[r2SCAN+rVV10 with HSE06 band edges] RbCdCl3 (space group Pnma), cadmium antisite on the rubidium site: unpaired electrons (charge +1) = 0.00, unpaired electrons (charge 0) = 1, unpaired electrons (charge -1) = 0.00
[r2SCAN with HSE06 band edges] half-Heusler ZrCoBi, carbon substituting for bismuth: unpaired electrons (charge +3) = 0.00, unpaired electrons (charge +1) = 0.00, unpaired electrons (charge 0) = 1, unpaired electrons (charge -1) = 0.00
[r2SCAN+rVV10 with HSE06 band edges] zincblende InP (space group F-43m), oxygen substituting for phosphorus: unpaired electrons (charge +1) = 0.00, unpaired electrons (charge 0) = 1, unpaired electrons (charge -1) = 0.00
[r2SCAN+rVV10 with HSE06 band edges] NaP15 (space group P-1), silicon substituting for phosphorus, Wyckoff position 2i (0.34, 0.69, 0.93) (remark: further charges may be stable): unpaired electrons (charge 0) = 1, unpaired electrons (charge -1) = 0.00
[r2SCAN with HSE06 band edges] CaIn2S4 (space group Cccm), Li on Ca's site (remark: further charges may be stable): unpaired electrons (charge 0) = 1, unpaired electrons (charge -1) = 0.00
[r2SCAN with HSE06 band edges] ordered CaGe0.5Si0.5N2 (space group I-4), calcium antisite on the germanium site: unpaired electrons (charge +4) = 2, unpaired electrons (charge +3) = 1, unpaired electrons (charge +1) = 3, unpaired electrons (charge 0) = 2, unpaired electrons (charge -1) = 1, unpaired electrons (charge -2) = 0.00
[r2SCAN with HSE06 band edges] orthorhombic Ca3AsN, calcium vacancy defect, crystallographic site 8d, x/a = 0.22, y/b = 0.02, z/c = 0.72 (remark: further charges may be stable): unpaired electrons (charge -1) = 1, unpaired electrons (charge -2) = 0.00
[r2SCAN+rVV10 with HSE06 band edges] orpiment (As2S3), arsenic antisite on the sulfur site, 4e site (0.06, 0.71, 0.12) (remark: further charges may be stable): unpaired electrons (charge +3) = 0.00, unpaired electrons (charge +1) = 0.00, unpaired electrons (charge 0) = 1, unpaired electrons (charge -1) = 0.00
[r2SCAN with HSE06 band edges] monoclinic Na3ScF6, sulfur substituting for fluorine, 4e site (0.25, 0.71, 0.42) (remark: further charges may be stable): unpaired electrons (charge +3) = 0.00, unpaired electrons (charge +1) = 0.00, unpaired electrons (charge 0) = 1, unpaired electrons (charge -1) = 0.00
[r2SCAN+rVV10 with HSE06 band edges] vacancy-ordered double perovskite Cs2TeI6, tellurium vacancy defect: unpaired electrons (charge +2) = 0.00, unpaired electrons (charge +1) = 1, unpaired electrons (charge 0) = 0.00, unpaired electrons (charge -1) = 1
[r2SCAN with HSE06 band edges] MoO3 (space group Pna21), oxygen vacancy defect, position 4a, x/a = 0.25, y/b = 0.77, z/c = 0.54 (remark: further charges may be stable): unpaired electrons (charge +2) = 0.00, unpaired electrons (charge +1) = 1
[r2SCAN with HSE06 band edges] Na4AgF5 (space group Immm), F vacancy, site 4j at 0.5 0 0.11 (remark: further charges may be stable): unpaired electrons (charge +1) = 0.00, unpaired electrons (charge 0) = 1, unpaired electrons (charge -1) = 0.00
[r2SCAN with HSE06 band edges] Y2ScInS6 (space group R3), Sn on In's site: unpaired electrons (charge +1) = 0.00, unpaired electrons (charge 0) = 1, unpaired electrons (charge -1) = 0.00
[r2SCAN with HSE06 band edges] Ba3(AsO4)2 (space group R-3m), nitrogen substituting for oxygen, site multiplicity 18, Wyckoff letter h, frac. coords 0.16 0.84 0.57: unpaired electrons (charge +1) = 2, unpaired electrons (charge 0) = 1, unpaired electrons (charge -1) = 0.00
[r2SCAN+rVV10 with HSE06 band edges] ordered W0.5Mo0.5S2 (space group P-3m1), sulfur antisite on the molybdenum site (remark: further charges may be stable): unpaired electrons (charge 0) = 0.00, unpaired electrons (charge -1) = 1, unpaired electrons (charge -2) = 0.00
[r2SCAN with HSE06 band edges] Sr6CaHf(BO3)6 (space group R-3), lanthanum substituting for calcium (remark: further charges may be stable): unpaired electrons (charge +1) = 0.00, unpaired electrons (charge 0) = 1